{"compound": "K₃Rb₃Bi₂", "space_group": "P6̄m2", "method": "MACE-MPA-0 (machine-learned potential)", "average volume per atom [Å³/atom]": 50}
{"compound": "Ba₂PbHfO₆", "space_group": "Fm3̄m", "method": "PBE", "electron band mass [m₀]": 0.31}